Computed values

compound & functional & remark & result \\
\hline
film of cubic Sc$_{2}$O$_{3}$(100) on cubic Mg$_{3}$NF$_{3}$(100) & r2SCAN+rVV10 & - & work of separation W$_{sep}$ 1.06 J m⁻²; shortest interatomic distance across the interface 1.99 Å; interface dipole Δ -0.52 eV \\
R32 Ni3Se2(01-12) on R-3c GaF3(10-14) & r2SCAN+rVV10 & this method failed a lab check: work of separation & work of separation W$_{sep}$ 0.66 J m⁻² \\
film of cubic GaAs(110) on tetragonal CdSnP$_{2}$(110) & r2SCAN+rVV10 & - & ideal work of separation 1.66 J m⁻²; shortest interatomic distance across the interface 2.34 Å; interface dipole Δ -0.01 eV \\
film of tetragonal NiSi$_{3}$P$_{4}$(102) on tetragonal GeO$_{2}$(100) & r2SCAN+rVV10 & - & work of separation W$_{sep}$ 0.76 J m⁻²; shortest interatomic distance across the interface 1.68 Å; interface dipole Δ -0.61 eV \\
Tl(0001) on AlF3(01−12) (rhombohedral trifluoride structure) & r2SCAN+rVV10 & this method failed a lab check: a work of adhesion's change between two substrates & work of separation W$_{sep}$ 0.26 J m⁻²; interfacial work of adhesion (bounded above by 2γ of the metal) 0.26 J m⁻²; wetting angle 116 ° \\
Sb(0001) on N-ended Ta2N(11−21) (ε-Fe2N structure) & r2SCAN+rVV10 & - & work of separation W$_{sep}$ 0.72 J m⁻²; wetting angle 0 °; equilibrium interface separation d$_{eq}$ 1.99 Å \\
film of L12 NbRh$_{3}$(100) on B1 TbTe(100) & r2SCAN+rVV10 & - & work of separation W$_{sep}$ 2.84 J m⁻²; shortest interatomic distance across the interface 2.53 Å; contact potential difference Φ(film) − Φ(substrate) 1.34 eV \\
film of bct In(001) on wurtzite-stannite Cu$_{2}$CdSiSe$_{4}$(010) & r2SCAN+rVV10 & this method failed a lab check: work of separation & work of separation W$_{sep}$ 0.44 J m⁻² \\
film of polar orthorhombic ZrO$_{2}$(100) on cubic RuGe(100) & r2SCAN+rVV10 & - & work of separation W$_{sep}$ 1.44 J m⁻²; shortest interatomic distance across the interface 1.93 Å; interface dipole Δ -0.06 eV \\
P21/m MoTe2(001) on P42/ncm AuI(001) & r2SCAN+rVV10 & this method failed a lab check: work of separation & work of separation W$_{sep}$ 0.24 J m⁻² \\
film of tetragonal BaSrTi$_{2}$O$_{6}$(100) [perovskite (110)] on tetragonal InGaSb$_{2}$(100) [zincblende (110)] & r2SCAN+rVV10 & - & work of separation W$_{sep}$ 0.70 J m⁻²; shortest interatomic distance across the interface 1.90 Å; interface dipole Δ -0.74 eV \\
Pa-3 RuS2(100) on P63/mmc CuAlO2(10-10) & r2SCAN+rVV10 & - & work of separation W$_{sep}$ 0.48 J m⁻²; shortest interatomic distance across the interface 2.41 Å; interface dipole Δ 0.15 eV \\
film of 3C-Ag(111) on cubic PdCu$_{3}$(111) & r2SCAN+rVV10 & - & work of separation W$_{sep}$ 2.60 J m⁻²; shortest interatomic distance across the interface 2.54 Å; contact potential difference Φ(film) − Φ(substrate) -0.52 eV \\
film of orthorhombic In$_{4}$Se$_{3}$(010) on B3 BeTe(100) & r2SCAN+rVV10 & - & work of separation W$_{sep}$ 0.38 J m⁻²; shortest interatomic distance across the interface 2.40 Å; interface dipole Δ -1.08 eV \\
film of L-Mg$_{2}$NF(001) on orthorhombic BaMgF$_{4}$(010) & r2SCAN+rVV10 & - & work of separation W$_{sep}$ 0.72 J m⁻²; shortest interatomic distance across the interface 1.98 Å; interface dipole Δ 0.40 eV \\
Fm-3m ZrB12(110) on Ima2 Ca2Al2O5(010) & r2SCAN+rVV10 & this method failed a lab check: work of separation & work of separation W$_{sep}$ 2.44 J m⁻² \\
Pm-3m CsCl(110) on P3121 BeF2(10-11) & r2SCAN+rVV10 & - & work of separation W$_{sep}$ 0.43 J m⁻²; shortest interatomic distance across the interface 2.01 Å; interface dipole Δ -1.15 eV \\
film of orthorhombic Zr$_{2}$Se(110) on orthorhombic CuSe$_{2}$(010) & r2SCAN+rVV10 & - & work of separation W$_{sep}$ 4.22 J m⁻²; shortest interatomic distance across the interface 2.55 Å; contact potential difference Φ(film) − Φ(substrate) -1.76 eV \\
Cmcm TaB(010) on P63/mmc InGaO3(10-10) & r2SCAN+rVV10 & this method failed a lab check: work of separation & work of separation W$_{sep}$ 2.93 J m⁻² \\
film of tetragonal Hf$_{2}$Ge(211) on monoclinic AlNbO$_{4}$(001) & r2SCAN+rVV10 & this method failed a lab check: work of separation & work of separation W$_{sep}$ 1.35 J m⁻² \\
W(110) on NaF(001) (rock salt structure) & r2SCAN+rVV10 & this method failed a lab check: a work of adhesion's change between two substrates & work of separation W$_{sep}$ 0.45 J m⁻²; interfacial work of adhesion (bounded above by 2γ of the metal) 0.45 J m⁻²; wetting angle 152 ° \\
P-3m1 Co2AlSi2(01-11) on P-4m2 InGaP2(100) [zincblende (110)] & r2SCAN+rVV10 & this method failed a lab check: work of separation & work of separation W$_{sep}$ 1.90 J m⁻² \\
film of orthorhombic YF$_{3}$(010) on B3 AlSb(110) & r2SCAN+rVV10 & - & work of separation W$_{sep}$ 0.47 J m⁻²; shortest interatomic distance across the interface 1.79 Å; interface dipole Δ -1.32 eV \\
Fm-3m MgS(100) on P63/mmc BN(0001) & r2SCAN+rVV10 & - & work of separation W$_{sep}$ 0.32 J m⁻²; shortest interatomic distance across the interface 3.49 Å; interface dipole Δ 0.24 eV \\